Computed values

Calculations on SiH₂Cl adsorbed on the mixed cobalt/silicon-terminated (100) face of CoSi already covered with 3.4 CH₂CHCH₂ species per square nanometer (surface cell area 1.17 nm²) with RPBE//rev-vdW-DF2 (remark: the same calculation in rev-vdW-DF2 missed its lab check on clean surfaces; the layer rearranges into a higher form than its reference, and a lower one may exist) yield a ΔEf (vs. SiH₄(g), HCl(g), H₂(g)) of -0.54 eV and a change in E_ads with respect to the pristine surface (positive = less strongly bound) of 0.85 eV.
With PBEsol on rescaled r2SCAN geometries, we obtain for an isolated [111] wire in vacuum, 0.63 nm in diameter, of AlNb₃ (space group Pm3̄n) (16-atom Al₄Nb₁₂ repeat unit, axial transport at 300 K) (remark: not checked against measurements; partly reconstructed from the ideal cut; functionals differ widely on its moments; its moments gain little, and may vanish with more k-points) a ballistic Landauer conductance at μ − EF = -0.2 eV of 1.62 G₀, a ballistic Landauer conductance at μ − EF = -0.1 eV of 1.07 G₀, a ballistic Landauer conductance at μ − EF = +0.1 eV of 1.25 G₀ and a ballistic Landauer conductance at μ − EF = +0.2 eV of 1.74 G₀.
Calculations on a 6-atom Bi cluster on monolayer MoTe2 (lowest form found, unreacted with the surface) with DFT-PBEsol (remark: the same calculation in r2SCAN+rVV10 missed its lab check) yield a cluster binding energy per atom vs. separated adatoms on the surface (positive = bound) of 2.02 eV, an energy required to detach a single atom from the cluster onto the bare surface as an isolated adatom of 2.46 eV, an average binding energy per atom of the supported cluster, free-atom reference (positive = bound) of 2.48 eV, a dissociation energy into adsorbed 4-atom and 2-atom clusters of 1.53 eV and a dissociation energy into adsorbed 3-atom and 3-atom clusters of 2.48 eV.
Calculations on a Ga atom (bonded to 4 O at 1.83 to 1.93 Å) in amorphous Ga-Zn oxide (Ga:Zn = 2:1) (defect-free, quenched sample 7) with LAK on r2SCAN geometries (remark: such values missed their lab check; a learned potential made the glass; the sign means little, as η is near 1) yield a ⁷¹Ga quadrupole coupling constant (C_Q) of 18.9 MHz.
Calculations on the (1 0 0) surface of Ti₂N (space group P4₂/mnm) (anti-rutile-type structure, 19.7 Å slab, with a stepped cut in a cell of 3.02 × 9.87 Å, on one of the slab's two faces, for the Ti atom 2.38 Å below the outermost atom) with DFT-r2SCAN (remark: r2SCAN probably overstates the clean faces' magnetism) yield a Bader charge of 0.95 e, a closest Ti-N contact of 2.086 angstrom and an on-site magnetic moment m of 0.08 μ_B.
With binary-encounter-Bethe (BEB) theory on Hartree-Fock orbitals with an ωB97M-V threshold, we obtain for gaseous Ni(OH)(dmamp) (name: (1-dimethylamino-2-methyl-2-propoxo)(hydroxo)nickel) (remark: not checked against measurements; its ionization threshold is unsure) a total electron impact ionisation cross-section at 10 eV of 0.0776 Å², a total electron impact ionisation cross-section at 12 eV of 0.393 Å², a total electron impact ionisation cross-section at 15 eV of 1.85 Å², a total electron impact ionisation cross-section at 20 eV of 6.02 Å², a total electron impact ionisation cross-section at 30 eV of 12.9 Å² and a total electron impact ionisation cross-section at 50 eV of 19.6 Å².
Calculations on the band of the antisymmetric C-H stretch of CH3 bonded to C (2 modes per cell) at the reacting site after the step O-H* + Hf(MeCp)2Me(OMe) → O-Hf(MeCp)Me(OMe)* + MeCpH on hydroxylated (101) face of α-cristobalite SiO₂ with 4.9 OH nm⁻² present as single silanols (cell area 1.6 nm²) with rev-vdW-DF2 (remark: not checked against measurements; the product may have lower forms) yield an absolute IR intensity A per cell (E-field perpendicular to the surface) of 11 km/mol.
With HISS, we obtain for an O vacancy with added NH near the interface of amorphous Al2O3 on bixbyite In2O3(001) (0.0 Å into the bixbyite In2O3 from interface 1) (remark: one site in one model; a metastable level in HSE06; involves a charge at which the stack's own anions bond to each other; the same calculation in HSE06 missed its lab check) an ε(+2/+1) above EV of bixbyite In₂O₃ of 1.33 eV.
With PBEsol ΔSCF on r2SCAN+rVV10 geometries, we obtain for an N atom (in C9H24HfN3; bonded to 2 C and Hf, and to Al of the surface; one of 2 alike) of reacted Hf(NEtMe)4 (split into C9H24HfN3 (on Al and N) and C3H8N (on Al)) on clean (101̄0)-oriented AlN surface (adsorbate coverage of 0.59 per nm²) (remark: not checked against measurements; other products may be lower) an EB(N 1s) − EB(N 1s of N bonded to 2 C and one Hf in gaseous TEMAH) of 0.76 eV.
Calculations on a scandium-for-hafnium substitution paired with a silicon-for-hafnium substitution in monoclinic HfO₂ (lowest-energy configuration for each charge state) with DFT-HSE06 (remark: not checked against measurements) yield a relaxation volume in charge state -2 with the Fermi level at the valence band maximum of 4.7 Å^3 and a charge-state -2 relaxation volume, Fermi level pinned to the conduction band edge of 4.6 Å^3.
Calculations on an interstitial helium atom in Ta (space group P4₂/mnm) (at 1 bar He, assuming no compound formation) with PBEsol on rescaled r2SCAN geometries (remark: not checked against measurements) yield a log10 of the helium solubility (atoms per host atom) at 100 °C of -47.6, a log10 of the helium solubility (atoms per host atom) at 400 °C of -29.3 and a log10 of the helium solubility (atoms per host atom) at 800 °C of -20.7.
With DFT-r2SCAN, we obtain for an indium-for-tin substitution paired with a nitrogen-for-oxygen substitution in rutile SnO₂ (space group P4₂/mnm) (lowest-energy configuration for each charge state) (remark: the pair may not be bound; not checked against measurements) a relaxation volume in charge state -1 with the Fermi level at the valence band maximum of 7.8 Å^3 and a charge-state -1 relaxation volume, Fermi level pinned to the conduction band edge of -0.8 Å^3.
Calculations on aqueous [Hf(C5HF6O2)(OH)3(H2O)] (distorted octahedral, singlet, ligand bound by 2 carbonyl O; ligand, in any protonation state: hexafluoroacetylacetonate) with B3LYP-D4/C-PCM with no outer waters yield a highest normal-mode frequency (harmonic) of 3848 cm^-1.
With transition-state theory on r2SCAN+rVV10, we obtain for the reaction C=C + NH3 → C(NH2)-CH of one molecule with one C=C bond in hydrogenated amorphous carbon (a-C:H) with 36% H (modelled as C96H54) (at one 1.35 Å bond picked for a low transition state and for a low product, with the attacked C bonded to 1 H and 2 C, and the double bond's other C to 1 H and 2 C at angles of 118° and 126° to the bond) (remark: not checked against measurements; the glass is a bond-switching model; no tunnelling or back reaction) a log10 of the pre-exponential factor in s⁻¹ at 25 °C, including the zero-point contribution of 12.8, a log10(k/s⁻¹) at 400 °C, with the molecule already next to the bond of -3.8, a log10 of the reaction rate per bond in s⁻¹ at 400 °C, in equilibrium with the gas at 1 bar of -7.1, a log10 of the pre-exponential factor in s⁻¹ at 400 °C, including the zero-point contribution of 11.8, a log10(k/s⁻¹) at 900 °C, with the molecule already next to the bond of 2.5 and a log10 of the reaction rate per bond in s⁻¹ at 900 °C, in equilibrium with the gas at 1 bar of -1.8.
Calculations on AlH2(iPr-amd) adsorbed on Al/Ni-terminated NiAl(110) (iPr-amd: N,N'-diisopropylacetamidinate) with detailed balance with unit sticking on optB88-vdW//rev-vdW-DF2 (remark: the same calculation in rev-vdW-DF2 missed its lab check on binding energies) yield a lg(k_des/s⁻¹) at T = 300 °C of -1.2 and a lg(k_des/s⁻¹) at T = 400 °C of 1.6.
Calculations on a cobalt-for-hafnium substitution in ordered Hf₀.₅Zr₀.₅O₂ (space group Pc) (polar orthorhombic phase, Hf and Zr in alternate (001) planes, charge +1, spin 1, about C1 symmetry, nucleus: O with 1 Co at 1.88 Å, 1 Hf at 2.14 Å and 2 Zr at 2.15 to 2.30 Å, 1.88 Å from the atom with the most spin) with DFT-HSE06 (remark: a lower, rearranged state exists; the ground state is unsure) yield an isotropic ¹⁷O hyperfine constant A_iso of 2.60 MHz, a ¹⁷O dipolar hyperfine coupling T (A∥ = a_iso + 2T) of 5.02 MHz, an electric quadrupole interaction constant eQV_zz/h of O-17 of -5.56 MHz, an electric field gradient asymmetry parameter of 0.18, an atomic spin population (Voronoi partitioning) of -0.069 electrons and a spin-up minus spin-down s occupation in the atom's PAW sphere of -0.001 electrons.
With rev-vdW-DF2, we obtain for the reaction CHC* → C2* + H* on Rh(100) (remark: this method missed its lab check) an intrinsic activation energy of the surface step, from the adsorbed reactant of 1.50 eV.
Calculations on heavily doped InSb (F-43m) with 3.12% substitution of In by B ([B] = 4.5×10²⁰ cm⁻³) (neutral dopants in a periodic supercell, lattice constants fixed at the undoped r2SCAN+rVV10 values, without SOC) with TASK on r2SCAN geometries (remark: not checked against measurements) yield a ΔEV on doping (host-core aligned) of -0.006 eV, an unfolded spectral weight of the valence band maximum of 97 %, a fraction of the valence band edge state on boron of 0.3 %, a ΔEC on doping (host-core aligned) of -0.185 eV, a spectral weight retained by the conduction band edge of 90 % and a boron character of the conduction band edge of 3.4 %.
Calculations on an N dangling bond backed by two Si and one Ga, with the N replaced by O, near the Si₃N₄/polar Al₀.₂₅Ga₀.₇₅N interfaces (1.3 Å inside a-Si₃N₄, from interface 1, the metal face (0001) of Al₀.₂₅Ga₀.₇₅N against Si₃N₄) with DFT-r2SCAN (remark: one site in one model; shallow levels aren't counted) yield a stable charge state across the Al₀.₂₅Ga₀.₇₅N band gap of 0.00 e.
With optB88-vdW//rev-vdW-DF2, we obtain for AlH2(CH3) adsorbed on Al/Cu-terminated θ-CuAl2(101) (remark: the same calculation in rev-vdW-DF2 missed its lab check) an adsorption energy E_ads (negative = bound) of -1.59 eV and a formation energy with Al(s), CH₄(g) and H₂(g) as reference states of -0.18 eV.
Calculations on the reaction Co(CO)₄* → Co(CO)₃* + CO* on Al/Co-terminated CoAl(110) precovered with 2.2 CH₃CH(CH₂)CH₃ per nm² (surface cell area 0.91 nm²) with rev-vdW-DF2 (remark: this method missed its lab check on clean surfaces' barriers) yield a transition-state energy referenced to the vapour-phase reactant of -4.13 eV.
With DFT-r2SCAN, we obtain for an unsupported 2.29-nm-thick nanosheet with (110) faces, made of OsSi (space group Pm3̄m) (11-atomic-layer film with current flowing along [11̄0] at 300 K) (remark: not checked against measurements) a G_ball/W (ΔEF = -0.2 eV) of 15.6 G₀/nm, a G_ball/W (ΔEF = -0.1 eV) of 14.5 G₀/nm, a G_ball/W (ΔEF = +0.1 eV) of 10.7 G₀/nm and a G_ball/W (ΔEF = +0.2 eV) of 10.5 G₀/nm.
With DFT-r2SCAN, we obtain for V_Ag-mediated Mo_Ag diffusion in fcc Ag (path: the lowest for long-range travel) a migration barrier of 0.81 eV.
Calculations on an O atom (bonded to 2 In and 2 Zn; to 2 In and 1 Zn without the defect; 2.68 Å from the defect) at an O vacancy (charge +2; the missing O was bonded to 2 In and 2 Zn; nearest metals Zn at 2.1 Å, In at 2.2 Å, In at 2.4 Å, Zn at 3.1 Å and In at 3.8 Å) in amorphous mixed oxide of indium, gallium and zinc in the atomic proportions 3:1:1 with DFT-r2SCAN (remark: such values missed their lab check; a learned potential made the glass) yield a ¹⁷O NMR quadrupolar coupling parameter C_Q of -1.43 MHz and a quadrupolar asymmetry parameter ηQ of 0.85.
Calculations on hexafluorobutadiene adsorbed on fluorinated bixbyite In2O3(111), with 3.4 bridging F per nm² (intact molecule, surface coverage 0.56 nm^-2) with r2SCAN+rVV10 (remark: electrons probably enter the slab's conduction band, so it's sensitive to the cell and method; a lower structure may have been missed; a bond of the surface opens) yield a length of the shortest adsorbate-to-surface C-O bond of 1.32 angstrom, a largest adsorption-induced change in C-C bond length of 0.195 angstrom and a largest C-F bond length change, adsorbed minus free molecule of 0.094 angstrom.
Calculations on an O atom (bonded to 2 In and 2 Zn; 3.20 Å from the defect) at two interstitial H from a split H2 (charge 0; as one H on metal and a hydroxyl; the metals nearest to either H are Zn at 1.8 Å, In at 2.0 Å, Zn at 2.5 Å, In at 2.6 Å and In at 2.6 Å) in amorphous In-Zn oxide (In:Zn = 2:1) with LAK on r2SCAN geometries (remark: such values missed their lab check; a learned potential made the glass) yield a ¹⁷O NMR quadrupolar coupling parameter C_Q of 1.77 MHz.
Calculations on the etch step (*Ge)GeCl3 + Cl(g) → *Ge• + GeCl4(g) (Cl• breaking the last Ge-Ge back bond) on Ge(111) with one H bonded to every outermost Ge atom (1.25 nm² surface cell) with rev-vdW-DF2//r2SCAN+rVV10 (remark: not checked against measurements; its electronic state is in doubt; without the halogen atom's spin-orbit coupling) yield an overall reaction energy, separated reactants to separated products of -1.33 eV and an energy of the adsorbed products relative to the separated reactants, before desorption of -1.62 eV.
Calculations on ZnO, layered hexagonal, buckling suppressed by constraint, Be dopant on 25% of cation sites (lattice-matched in plane to wurtzite (0001), biaxially strained by -1%, one SQS supercell (Zn₃₆Be₁₂O₄₈)) with HSE06 on r2SCAN+rVV10 geometries (remark: not checked against measurements) yield a VBM relative to the wurtzite film's VBM (anion-aligned) of 0.09 eV and a conduction band minimum relative to that of the wurtzite film, aligned at the anions of 0.11 eV.
Calculations on a carbon-for-arsenic substitution paired with a carbon-for-arsenic substitution in zinc-blende BAs (charge 0, Cs symmetry, local vibrational mode: the 8th highest of 12 found about its light atoms, in a phonon gap) with DFT-r2SCAN (remark: the structure may be metastable in r2SCAN; further local modes may be missing) yield a fraction of the mode's kinetic energy on the defect C atom that is closer to its nearest B of 0.30, a fraction of the mode's kinetic energy on a B atom 1.59 Å from the defect's C atom of 0.20, a mode KE fraction on one B at 1.73 Å from defect C (higher of 2 values) of 0.11, a fraction of the mode's kinetic energy on a B atom 1.73 Å from the defect's C atom (smaller fraction of 2 such atoms) of 0.10, a modal KE fraction on the defect C with the larger d_min(C–B) of 0.04 and a fraction of the mode's kinetic energy on a B atom 1.63 Å from the defect's C atom of 0.03.
Calculations on the gas-phase ion-pair formation e⁻ + Nb(O)HEt2 → NbHEt2⁺ + O⁻ + e⁻ with ωB97M-V//ωB97X-D3(BJ) (remark: not checked against measurements; unsure, as CCSD(T) disagrees) yield a thermochemical threshold at 0 K of 12.43 eV.
With HSE06 on r2SCAN geometries, we obtain for an O atom (bonded to 3 Ga; 3.43 Å from the defect) at an O vacancy holding two H (charge +2; as one H on metal and a hydroxyl; the missing O was bonded to 2 In and 2 Ga; nearest metals Ga at 1.9 Å, Ga at 2.4 Å, In at 2.5 Å, In at 3.0 Å and In at 3.4 Å) in amorphous In-Ga-Zn oxide (In:Ga:Zn = 2:3:1) (remark: such values missed their lab check; a learned potential made the glass) a ¹⁷O NMR quadrupolar coupling parameter C_Q of 4.56 MHz.
With r2SCAN with semicore states, we obtain for an O atom (bonded to 1 In, 1 Ga and 2 Zn at 1.83 to 2.36 Å) in amorphous mixed oxide of indium, gallium and zinc in the atomic proportions 1:1:2 (pristine structure from quench run 8) (remark: such values missed their lab check; a learned potential made the glass) a ¹⁷O NMR quadrupolar coupling parameter C_Q of -1.95 MHz.